When Eu2 F8 K1 in C2/m is calculated with r²SCAN, the net magnetic moment is 1.00 μB per atom.
When Cs1 I6 In2 Np1 in R3 is calculated with r2SCAN+rVV10, the net magnetic moment is 0.40 μB per atom.